Calculated properties

* Pt3CrY2Si4 (P-4m2): DFT-PBEsol lowest zone-centre optic mode frequency (negative when imaginary) 72.42 cm⁻¹
* carbon diselenide (Pnma): HSE06+D3 lowest zone-centre optic mode frequency (negative when imaginary) 16.05 cm⁻¹
* Sn2CoZr4Hf2 (Amm2): DFT-PBEsol lowest zone-centre optic mode frequency (negative when imaginary) 71.09 cm⁻¹
* SnGe4Si7 (P3m1): PET-MAD-S 1.6 (machine-learned potential) lowest zone-centre optic mode frequency (negative when imaginary) 39.34 cm⁻¹
* Hg2MgO3 (Cmc21): DFT-PBEsol lowest zone-centre optic mode frequency (negative when imaginary) 32.32 cm⁻¹
* CuCsSe (Cmcm): PET-MAD-S 1.6+D3(BJ) (machine-learned potential) lowest zone-centre optic mode frequency (negative when imaginary) 22.04 cm⁻¹
* tungsten bronze Nb5LaK2O15, -3.6% equibiaxial strain in (001), other strain components zero: DFT-r2SCAN lowest zone-centre optic mode frequency (negative when imaginary) -213.8 cm⁻¹, mean electronic dielectric constant ε_∞ 5.399, polarization-averaged long-wavelength refractive index 2.324, n_e − n_o 0.076
* PbGa4Ca5 (P4/mmm): PET-OMat-S (machine-learned potential) (remark: doubtful: it relaxed to a cell whose proportions differ from the given one's by over 8%) lowest zone-centre optic mode frequency (negative when imaginary) 40.08 cm⁻¹
* CH3F2NOS (P-1), at 1 GPa: rVV10 lowest zone-centre optic mode frequency (negative when imaginary) 39.86 cm⁻¹
* Zn2Cd5S6Se (R3m): PET-OMAD-S (machine-learned potential) lowest zone-centre optic mode frequency (negative when imaginary) 23.39 cm⁻¹
* GaNbTiHf (P4mm): PET-MAD-S 1.6 (machine-learned potential) lowest zone-centre optic mode frequency (negative when imaginary) 114.7 cm⁻¹
* LaPd4Ag (F-43m): PET-OMat-S (machine-learned potential) lowest zone-centre optic mode frequency (negative when imaginary) 23.69 cm⁻¹
* Co3PtNi4 (Cm): PET-OMat-S (machine-learned potential) lowest zone-centre optic mode frequency (negative when imaginary) 85.33 cm⁻¹
* Pt4Pd4Fe (C2/m): EAM (force field) lowest zone-centre optic mode frequency (negative when imaginary) 69.98 cm⁻¹
* Zr4GaPbC2 (P-6m2): SevenNet-l3i5 (machine-learned potential) lowest zone-centre optic mode frequency (negative when imaginary) 56.82 cm⁻¹
* Pb2NaLiCl6 (R3): SevenNet-l3i5 (machine-learned potential) lowest zone-centre optic mode frequency (negative when imaginary) 47.19 cm⁻¹